tetragonal ditantalum boride [I4/mcm], r2SCAN-optimized geometry | r²SCAN + Boltzmann transport with a constant mean free path (remark: not checked against measurements; the lattice has imaginary phonons at 295 K in one or more functionals) | transverse orbital magnetoresistance Δρ/ρ (averaged over three axes, with field times mean free path at 100 T nm) 1.1 % | transverse orbital magnetoresistance Δρ/ρ (averaged over three axes, with field times mean free path at 1000 T nm) 30 % | longitudinal orbital magnetoresistance Δρ/ρ (averaged over three axes, with field times mean free path at 100 T nm) 0.86 % | longitudinal orbital magnetoresistance Δρ/ρ (averaged over three axes, with field times mean free path at 1000 T nm) 23 %
LuCuSn [P63/mmc], r2SCAN structure | LAK + Boltzmann transport with a constant mean free path (remark: not checked against measurements) | transverse orbital magnetoresistance Δρ/ρ (averaged over three axes, with field times mean free path at 100 T nm) 1.2 % | transverse orbital magnetoresistance Δρ/ρ (averaged over three axes, with field times mean free path at 1000 T nm) 43 % | longitudinal orbital magnetoresistance Δρ/ρ (averaged over three axes, with field times mean free path at 100 T nm) 0.32 % | longitudinal orbital magnetoresistance Δρ/ρ (averaged over three axes, with field times mean free path at 1000 T nm) 7.1 %
tetragonal AgHf₂ [I4/mmm], r2SCAN-optimized geometry | r²SCAN+SOC + Boltzmann transport with a constant mean free path (remark: not checked against measurements) | transverse orbital magnetoresistance Δρ/ρ (averaged over three axes, with field times mean free path at 100 T nm) 0.53 % | transverse orbital magnetoresistance Δρ/ρ (averaged over three axes, with field times mean free path at 1000 T nm) 22 % | longitudinal orbital magnetoresistance Δρ/ρ (averaged over three axes, with field times mean free path at 100 T nm) 0.49 % | longitudinal orbital magnetoresistance Δρ/ρ (averaged over three axes, with field times mean free path at 1000 T nm) 15 %
tetragonal AlHf₂ [I4/mcm], r2SCAN-optimized geometry | PBEsol + Boltzmann transport with a constant mean free path (remark: not checked against measurements) | transverse orbital magnetoresistance Δρ/ρ (averaged over three axes, with field times mean free path at 100 T nm) 2.3 % | transverse orbital magnetoresistance Δρ/ρ (averaged over three axes, with field times mean free path at 1000 T nm) 49 % | longitudinal orbital magnetoresistance Δρ/ρ (averaged over three axes, with field times mean free path at 100 T nm) 1.2 % | longitudinal orbital magnetoresistance Δρ/ρ (averaged over three axes, with field times mean free path at 1000 T nm) 21 %
B2 TiRu [Pm-3m], r2SCAN structure | HSE06 + Boltzmann transport with a constant mean free path (remark: not checked against measurements) | transverse orbital magnetoresistance Δρ/ρ (averaged over three axes, with field times mean free path at 100 T nm) 0.55 % | transverse orbital magnetoresistance Δρ/ρ (averaged over three axes, with field times mean free path at 1000 T nm) 39 % | longitudinal orbital magnetoresistance Δρ/ρ (averaged over three axes, with field times mean free path at 100 T nm) 0.029 % | longitudinal orbital magnetoresistance Δρ/ρ (averaged over three axes, with field times mean free path at 1000 T nm) 0.55 %
orthorhombic Ni₄Sc₃Si₄ [Immm], r2SCAN-optimized geometry with lattice parameters a < b < c | LAK + Boltzmann transport with a constant mean free path (remark: not checked against measurements) | transverse orbital magnetoresistance Δρ/ρ (averaged over three axes, with field times mean free path at 100 T nm) 2.5 % | transverse orbital magnetoresistance Δρ/ρ (averaged over three axes, with field times mean free path at 1000 T nm) 54 % | longitudinal orbital magnetoresistance Δρ/ρ (averaged over three axes, with field times mean free path at 100 T nm) 1.3 % | longitudinal orbital magnetoresistance Δρ/ρ (averaged over three axes, with field times mean free path at 1000 T nm) 23 %
orthorhombic Pd₂B [Pnnm], r2SCAN-optimized geometry with lattice parameters c < a < b | r²SCAN + Boltzmann transport with a constant mean free path (remark: not checked against measurements) | transverse orbital magnetoresistance Δρ/ρ (averaged over three axes, with field times mean free path at 100 T nm) 0.42 % | transverse orbital magnetoresistance Δρ/ρ (averaged over three axes, with field times mean free path at 1000 T nm) 15 % | longitudinal orbital magnetoresistance Δρ/ρ (averaged over three axes, with field times mean free path at 100 T nm) 0.15 % | longitudinal orbital magnetoresistance Δρ/ρ (averaged over three axes, with field times mean free path at 1000 T nm) 6.6 %
orthorhombic Pd₄La₃Ge₄ [Immm], r2SCAN-optimized geometry with lattice parameters a < b < c | PBEsol + Boltzmann transport with a constant mean free path (remark: not checked against measurements) | transverse orbital magnetoresistance Δρ/ρ (averaged over three axes, with field times mean free path at 100 T nm) 2.9 % | transverse orbital magnetoresistance Δρ/ρ (averaged over three axes, with field times mean free path at 1000 T nm) 66 % | longitudinal orbital magnetoresistance Δρ/ρ (averaged over three axes, with field times mean free path at 100 T nm) 1.1 % | longitudinal orbital magnetoresistance Δρ/ρ (averaged over three axes, with field times mean free path at 1000 T nm) 16 %
tetragonal Al₂Zr₃ [P4₂/mnm], r2SCAN-optimized geometry | PBEsol + Boltzmann transport with a constant mean free path (remark: not checked against measurements) | transverse orbital magnetoresistance Δρ/ρ (averaged over three axes, with field times mean free path at 100 T nm) 3.9 % | transverse orbital magnetoresistance Δρ/ρ (averaged over three axes, with field times mean free path at 1000 T nm) 71 % | longitudinal orbital magnetoresistance Δρ/ρ (averaged over three axes, with field times mean free path at 100 T nm) 1.9 % | longitudinal orbital magnetoresistance Δρ/ρ (averaged over three axes, with field times mean free path at 1000 T nm) 24 %
Sc3NiC4 [Immm], r2SCAN structure, axes a < b < c | HSE06 + Boltzmann transport with a constant mean free path (remark: not checked against measurements) | transverse orbital magnetoresistance Δρ/ρ (averaged over three axes, with field times mean free path at 100 T nm) 1.7 % | transverse orbital magnetoresistance Δρ/ρ (averaged over three axes, with field times mean free path at 1000 T nm) 73 % | longitudinal orbital magnetoresistance Δρ/ρ (averaged over three axes, with field times mean free path at 100 T nm) 0.44 % | longitudinal orbital magnetoresistance Δρ/ρ (averaged over three axes, with field times mean free path at 1000 T nm) 10 %
β-YAl3 [R-3m], r2SCAN structure | PBEsol + Boltzmann transport with a constant mean free path (remark: not checked against measurements) | transverse orbital magnetoresistance Δρ/ρ (averaged over three axes, with field times mean free path at 100 T nm) 2.7 % | transverse orbital magnetoresistance Δρ/ρ (averaged over three axes, with field times mean free path at 1000 T nm) 65 % | longitudinal orbital magnetoresistance Δρ/ρ (averaged over three axes, with field times mean free path at 100 T nm) 1.4 % | longitudinal orbital magnetoresistance Δρ/ρ (averaged over three axes, with field times mean free path at 1000 T nm) 36 %
Pd2As [P-62m], r2SCAN structure | LAK + Boltzmann transport with a constant mean free path (remark: not checked against measurements) | transverse orbital magnetoresistance Δρ/ρ (averaged over three axes, with field times mean free path at 100 T nm) 2.0 % | transverse orbital magnetoresistance Δρ/ρ (averaged over three axes, with field times mean free path at 1000 T nm) 55 % | longitudinal orbital magnetoresistance Δρ/ρ (averaged over three axes, with field times mean free path at 100 T nm) 0.81 % | longitudinal orbital magnetoresistance Δρ/ρ (averaged over three axes, with field times mean free path at 1000 T nm) 16 %
CaAgBi [P63/mmc], r2SCAN structure | r²SCAN + Boltzmann transport with a constant mean free path (remark: not checked against measurements; without dispersion, so weakly bound layers or chains may lie too far apart; its Fermi surface is small, so slight doping could change this greatly) | transverse orbital magnetoresistance Δρ/ρ (averaged over three axes, with field times mean free path at 100 T nm) 7.3 % | transverse orbital magnetoresistance Δρ/ρ (averaged over three axes, with field times mean free path at 1000 T nm) 280 % | longitudinal orbital magnetoresistance Δρ/ρ (averaged over three axes, with field times mean free path at 100 T nm) 1.3 % | longitudinal orbital magnetoresistance Δρ/ρ (averaged over three axes, with field times mean free path at 1000 T nm) 13 %
orthorhombic Cu₄Hf₃Si₄ [Immm], r2SCAN-optimized geometry with lattice parameters a < b < c | PBEsol + Boltzmann transport with a constant mean free path (remark: not checked against measurements) | transverse orbital magnetoresistance Δρ/ρ (averaged over three axes, with field times mean free path at 100 T nm) 1.7 % | transverse orbital magnetoresistance Δρ/ρ (averaged over three axes, with field times mean free path at 1000 T nm) 47 % | longitudinal orbital magnetoresistance Δρ/ρ (averaged over three axes, with field times mean free path at 100 T nm) 0.92 % | longitudinal orbital magnetoresistance Δρ/ρ (averaged over three axes, with field times mean free path at 1000 T nm) 19 %
antiperovskite PbLa₃C, r2SCAN-optimized geometry | r²SCAN + Boltzmann transport with a constant mean free path (remark: not checked against measurements) | transverse orbital magnetoresistance Δρ/ρ (averaged over three axes, with field times mean free path at 100 T nm) 0.83 % | transverse orbital magnetoresistance Δρ/ρ (averaged over three axes, with field times mean free path at 1000 T nm) 19 % | longitudinal orbital magnetoresistance Δρ/ρ (averaged over three axes, with field times mean free path at 100 T nm) 0.16 % | longitudinal orbital magnetoresistance Δρ/ρ (averaged over three axes, with field times mean free path at 1000 T nm) 2.0 %
rhombohedral Zr₂Mg [R3̄m], r2SCAN-optimized geometry | r²SCAN + Boltzmann transport with a constant mean free path (remark: not checked against measurements) | transverse orbital magnetoresistance Δρ/ρ (averaged over three axes, with field times mean free path at 100 T nm) 0.67 % | transverse orbital magnetoresistance Δρ/ρ (averaged over three axes, with field times mean free path at 1000 T nm) 34 % | longitudinal orbital magnetoresistance Δρ/ρ (averaged over three axes, with field times mean free path at 100 T nm) 0.49 % | longitudinal orbital magnetoresistance Δρ/ρ (averaged over three axes, with field times mean free path at 1000 T nm) 22 %
BaPt4Ge12 [Im-3], r2SCAN structure | PBEsol + Boltzmann transport with a constant mean free path (remark: not checked against measurements) | transverse orbital magnetoresistance Δρ/ρ (averaged over three axes, with field times mean free path at 100 T nm) 5.3 % | transverse orbital magnetoresistance Δρ/ρ (averaged over three axes, with field times mean free path at 1000 T nm) 110 % | longitudinal orbital magnetoresistance Δρ/ρ (averaged over three axes, with field times mean free path at 100 T nm) 2.6 % | longitudinal orbital magnetoresistance Δρ/ρ (averaged over three axes, with field times mean free path at 1000 T nm) 36 %
cubic TlLa₃C [Pm3̄m], r2SCAN-optimized geometry | r²SCAN+SOC + Boltzmann transport with a constant mean free path (remark: not checked against measurements) | transverse orbital magnetoresistance Δρ/ρ (averaged over three axes, with field times mean free path at 100 T nm) 3.8 % | transverse orbital magnetoresistance Δρ/ρ (averaged over three axes, with field times mean free path at 1000 T nm) 80 % | longitudinal orbital magnetoresistance Δρ/ρ (averaged over three axes, with field times mean free path at 100 T nm) 1.6 % | longitudinal orbital magnetoresistance Δρ/ρ (averaged over three axes, with field times mean free path at 1000 T nm) 16 %
orthorhombic nickel monosilicide [Pmmn], r2SCAN-optimized geometry with lattice parameters a < b < c | r²SCAN + Boltzmann transport with a constant mean free path (remark: not checked against measurements) | transverse orbital magnetoresistance Δρ/ρ (averaged over three axes, with field times mean free path at 100 T nm) 0.73 % | transverse orbital magnetoresistance Δρ/ρ (averaged over three axes, with field times mean free path at 1000 T nm) 30 % | longitudinal orbital magnetoresistance Δρ/ρ (averaged over three axes, with field times mean free path at 100 T nm) 0.41 % | longitudinal orbital magnetoresistance Δρ/ρ (averaged over three axes, with field times mean free path at 1000 T nm) 13 %
NbReSi [P-62m], r2SCAN structure | PBEsol + Boltzmann transport with a constant mean free path (remark: not checked against measurements) | transverse orbital magnetoresistance Δρ/ρ (averaged over three axes, with field times mean free path at 100 T nm) 1.9 % | transverse orbital magnetoresistance Δρ/ρ (averaged over three axes, with field times mean free path at 1000 T nm) 51 % | longitudinal orbital magnetoresistance Δρ/ρ (averaged over three axes, with field times mean free path at 100 T nm) 0.96 % | longitudinal orbital magnetoresistance Δρ/ρ (averaged over three axes, with field times mean free path at 1000 T nm) 20 %
LaRh6Ge4 [P-6m2], r2SCAN structure | r²SCAN+SOC + Boltzmann transport with a constant mean free path (remark: not checked against measurements) | transverse orbital magnetoresistance Δρ/ρ (averaged over three axes, with field times mean free path at 100 T nm) 1.2 % | transverse orbital magnetoresistance Δρ/ρ (averaged over three axes, with field times mean free path at 1000 T nm) 34 % | longitudinal orbital magnetoresistance Δρ/ρ (averaged over three axes, with field times mean free path at 100 T nm) 0.31 % | longitudinal orbital magnetoresistance Δρ/ρ (averaged over three axes, with field times mean free path at 1000 T nm) 8.8 %
La6Pd13Zn4 [Im-3m], r2SCAN structure | HSE06 + Boltzmann transport with a constant mean free path (remark: not checked against measurements) | transverse orbital magnetoresistance Δρ/ρ (averaged over three axes, with field times mean free path at 100 T nm) 2.0 % | transverse orbital magnetoresistance Δρ/ρ (averaged over three axes, with field times mean free path at 1000 T nm) 56 % | longitudinal orbital magnetoresistance Δρ/ρ (averaged over three axes, with field times mean free path at 100 T nm) 2.2 % | longitudinal orbital magnetoresistance Δρ/ρ (averaged over three axes, with field times mean free path at 1000 T nm) 42 %
orthorhombic Hf₃P₂ [Pnma], relaxed using the r2SCAN functional, b the shortest axis and a the longest | PBEsol + Boltzmann transport with a constant mean free path (remark: not checked against measurements) | transverse orbital magnetoresistance Δρ/ρ (averaged over three axes, with field times mean free path at 100 T nm) 3.3 % | transverse orbital magnetoresistance Δρ/ρ (averaged over three axes, with field times mean free path at 1000 T nm) 63 % | longitudinal orbital magnetoresistance Δρ/ρ (averaged over three axes, with field times mean free path at 100 T nm) 1.2 % | longitudinal orbital magnetoresistance Δρ/ρ (averaged over three axes, with field times mean free path at 1000 T nm) 18 %
B2 HfRu [Pm-3m], r2SCAN structure | PBEsol + Boltzmann transport with a constant mean free path (remark: not checked against measurements) | transverse orbital magnetoresistance Δρ/ρ (averaged over three axes, with field times mean free path at 100 T nm) 1.2 % | transverse orbital magnetoresistance Δρ/ρ (averaged over three axes, with field times mean free path at 1000 T nm) 39 % | longitudinal orbital magnetoresistance Δρ/ρ (averaged over three axes, with field times mean free path at 100 T nm) 0.062 % | longitudinal orbital magnetoresistance Δρ/ρ (averaged over three axes, with field times mean free path at 1000 T nm) 0.99 %